Simulation summary

| crystal | method | remark | result |
|---|---|---|---|
| a-Sc0.7Er0.3O1.5 deposited on GaN | r2SCAN with hybrid band edges | a learned potential made the glass; 4f levels left out | valence band offset (barrier for holes from GaN into Sc0.7Er0.3O1.5) 1.06 eV |
| a-HfO2/BeSn interface | r2SCAN with HSE06 band edges | a learned potential made the glass; doubtful | p-type SBH 4.20 eV |
| Al3Sn on amorphous HfO2 | r2SCAN with HSE06 band edges | a learned potential made the glass; doubtful | p-type SBH 4.25 eV |
| RuTi on amorphous SiO2 | r2SCAN with HSE06 band edges | a learned potential made the glass; doubtful | p-type SBH 5.29 eV |
| P63/mcm Sc5Ge3(0001) on R-3m Bi2Se3(0001) | r2SCAN+rVV10 with HSE06 band edges | this method failed a lab check: a barrier's change between two metals on one substrate | p-type SBH 0.771 eV |
| OsRe on amorphous HfSiO4 | r2SCAN with HSE06 band edges | a learned potential made the glass; doubtful | p-type SBH 4.17 eV |
| PtSb(10-11) [P63/mmc] on a PbSe(100) [Fm-3m] substrate | r2SCAN+rVV10 with HSE06 band edges | this method failed a lab check: a barrier's change between two metals on one substrate | p-type SBH 0.217 eV |
| Pm-3m TbMg(110) on Pnma CsPbBr3(010), fit 2 | r2SCAN+rVV10 with HSE06 band edges | this method failed a lab check: a barrier's change between two metals on one substrate; 4f levels left out | p-type SBH 1.23 eV |
| a-ZrO2/CoNb interface | r2SCAN with HSE06 band edges | a learned potential made the glass; doubtful | p-type SBH 3.95 eV |
| a-ZrO2/Mn3Ti interface | r2SCAN with HSE06 band edges | a learned potential made the glass; doubtful | p-type SBH 3.94 eV |
| a-HfO2/PtZr interface | r2SCAN with HSE06 band edges | a learned potential made the glass; doubtful | p-type SBH 4.21 eV |
| a-HfO2/Hf interface | r2SCAN with HSE06 band edges | a learned potential made the glass; doubtful | p-type SBH 4.42 eV |
| a-HfO2/Ta3Ni interface | r2SCAN with HSE06 band edges | a learned potential made the glass; doubtful | p-type SBH 4.02 eV |
| a-ZrO2/Ba3Ca interface | r2SCAN with HSE06 band edges | a learned potential made the glass; doubtful | p-type SBH 4.34 eV |
| a-Si0.8Mg0.2O1.8 deposited on GaN | r2SCAN with hybrid band edges | a learned potential made the glass | valence band offset (barrier for holes from GaN into Si0.8Mg0.2O1.8) 1.80 eV |
| amorphous Y0.7Mg0.3O1.35 on 4H-SiC | r2SCAN with hybrid band edges | a learned potential made the glass | valence band offset (barrier for holes from 4H-SiC into Y0.7Mg0.3O1.35) 2.59 eV |
| a-ZrO2/Hf3Ni interface | r2SCAN with HSE06 band edges | a learned potential made the glass; doubtful | p-type SBH 4.21 eV |
| amorphous Al0.9B0.1O0.33N0.78 on GaN | r2SCAN with hybrid band edges | a learned potential made the glass | valence band offset (barrier for holes from GaN into Al0.9B0.1O0.33N0.78) -0.220 eV |
| a-Zr0.6Sc0.4O1.8 deposited on 4H-SiC | r2SCAN with hybrid band edges | a learned potential made the glass | valence band offset (barrier for holes from 4H-SiC into Zr0.6Sc0.4O1.8) 2.12 eV |
| Bi3Pt on amorphous ZrO2 | r2SCAN with HSE06 band edges | a learned potential made the glass; doubtful | p-type SBH 3.69 eV |
| a-HfO2/PbW interface | r2SCAN with HSE06 band edges | a learned potential made the glass; doubtful | p-type SBH 3.73 eV |
| a-SiO2/IrPd interface | r2SCAN with HSE06 band edges | a learned potential made the glass; doubtful | p-type SBH 4.67 eV |
| Ta3Ti on amorphous Al2O3 | r2SCAN with HSE06 band edges | a learned potential made the glass; doubtful | p-type SBH 4.55 eV |
| a-HfO2/Cu interface | r2SCAN with HSE06 band edges | a learned potential made the glass; doubtful | p-type SBH 3.82 eV |
| a-ZrO2/IrTa interface | r2SCAN with HSE06 band edges | a learned potential made the glass; doubtful | p-type SBH 3.80 eV |
| a-ZrO2/W3Cr interface | r2SCAN with HSE06 band edges | a learned potential made the glass; doubtful | p-type SBH 3.88 eV |
| monolayer PbI2 on TiC(100) | r2SCAN+rVV10 with HSE06 band edges | this method failed a lab check: a barrier's change between two contacts, against spectra | p-type SBH 2.26 eV |
| a-AlPrO3 deposited on GaN | r2SCAN with hybrid band edges | a learned potential made the glass; 4f levels left out | valence band offset (barrier for holes from GaN into AlPrO3) 0.886 eV |
| monolayer BiOCl on Sb(01-12) | r2SCAN+rVV10 with HSE06 band edges | this method failed a lab check: a barrier's change between two contacts, against spectra | p-type SBH 3.74 eV |
| TiC(100)/ML Bi2Se3 junction | r2SCAN+rVV10 with HSE06 band edges | this method failed a lab check: a barrier's change between two contacts, against spectra | p-type SBH 1.63 eV |
| YP(100) [Fm-3m] on a Bi2OS2(001) [P4/nmm] substrate | r2SCAN+rVV10 with HSE06 band edges | this method failed a lab check: a barrier's change between two metals on one substrate | p-type SBH 1.05 eV |
| a-InYO3 deposited on 4H-SiC | r2SCAN with hybrid band edges | a learned potential made the glass | valence band offset (barrier for holes from 4H-SiC into InYO3) 1.96 eV |